## Li2O4SiSr [I-42m, #121]
r²SCAN results
average volume per atom: 11.1 Å³/atom

## ordered In0.5Ga0.5F3 [P-31c, #163]
r²SCAN results
electron eff. mass (ab plane): 0.52 m_e
electron m* (∥ c): 0.47 m_e

## BiIn2MnS6 [P-1, #2]
r²SCAN results
electron band mass: 1.40 m_e

## Cu3Ga4La2Zn [P-4m2, #115]
r²SCAN results
number of electrons in occupied 5d states per La atom: 2.3
centre of gravity of the occupied La 5d states with respect to the Fermi energy: -2.26 eV
number of electrons in occupied 4f states per La atom: 0.2
centre of gravity of the occupied La 4f states with respect to the Fermi energy: -1.65 eV
number of electrons in occupied 3d states per Cu atom: 9.7
centre of gravity of the occupied Cu 3d states with respect to the Fermi energy: -3.21 eV

## BaGaIn2Pd2 [P4/mmm, #123]
r²SCAN results
mean atoms-in-molecules (AIM) charge on Ba: 1.24 e
mean atoms-in-molecules (AIM) charge on Pd: -0.80 e
mean atoms-in-molecules (AIM) charge on In: 0.03 e
mean atoms-in-molecules (AIM) charge on Ga: 0.28 e

## LaMnO6SnSr [P1, #1]
r2SCAN+U results
hole effective mass along a direction 8° from [110]: 0.52 m_e
hole mass mh (⊥ to that direction): 2.1 m_e

## InO2V [C2/m, #12]
r2SCAN+U results
elastic constant C11: 196 GPa
elastic constant C12: 66.1 GPa
elastic constant C13: 87.5 GPa
elastic constant C22: 284 GPa
elastic constant C23: 69.1 GPa
elastic constant C33: 364 GPa

## Ti2NbGe [P4/mmm]
r²SCAN results
optical reflectivity R at 450 nm: 52 %
optical reflectivity R at 550 nm: 57 %
optical reflectivity R at 633 nm: 57 %
optical reflectivity R at 650 nm: 57 %

## CrPa8S17 [C2/m]
HSE results
computed band gap: 0.50 eV

## Sc2RuRh [P4/mmm]
r²SCAN results
L*: 70
a* value: 1
b*: 4
chroma (C*ab): 4

## In5TaZr6 [Cmmm, #65]
r²SCAN results
density of states at the Fermi level with spin-orbit coupling: 0.63 per eV per atom

## Nb5Rh6Pd [Immm]
r²SCAN results
average volume per atom: 15.4 Å³/atom

## CePbS4Tl2 [P2/m, #10]
r2SCAN+rVV10 results
average volume per atom: 27.3 Å³/atom

## Cr2CuO8W [Cmmm, #65]
r2SCAN+U results
L*: 51
a* value: 6
b*: -4
chroma (C*ab): 7

## Co3FeTi4 [P4/mmm, #123]
r²SCAN results
average volume per atom: 13.3 Å³/atom

## Ba2CrO6Sb [Fm-3m, #225]
HSE results
computed band gap: 2.93 eV

## Ce3InS8Tl3 [R-3m, #166]
HSE results
computed min. direct gap: 1.29 eV

## Cs3PuF7 [Cm]
r2SCAN+U results
number of electrons in occupied 2p states per F atom: 5.6
VBM-referenced center of mass of the occupied F 2p partial DOS: -2.43 eV

## Mn3Rh4Sc [Im-3m, #229]
r2SCAN + SOC results
magnetization due to electron spin: 1.31 T

## AsCoS [P213, #198]
r²SCAN results
B0: 142 GPa

## CoNa3O2 [P42/mnm, #136]
HSE results
computed min. direct gap: 2.68 eV

## BaF6MnNa2 [R3, #146]
r2SCAN+U shifted to the HSE06 gap results
index of refraction at 589 nm for light polarized perpendicular to the c-axis: 1.46
n (E ∥ c, λ = 589 nm): 1.45

## Cl6CsTa [C2/c, #15]
r2SCAN+rVV10 results
EFG Vzz (Cs): -0.69 ×10²¹ V/m²
asymmetry parameter η of the Cs EFG tensor: 0.43
abs(CQ) for Cs: 0.057 MHz
highest NQR transition frequency for Cs: 0.012 MHz
EFG Vzz (Ta): -1.18 ×10²¹ V/m²
asymmetry parameter η of the Ta EFG tensor: 0.43

## K3NaO6Sn2 [C2/m, #12]
r2SCAN shifted to the HSE06 gap results
n(0): 1.79
electronic contribution to the dielectric constant: 3.19
n at 589 nm: 1.82
long-wavelength Δn: 0.037
Δn(589 nm): 0.040
Vd: 37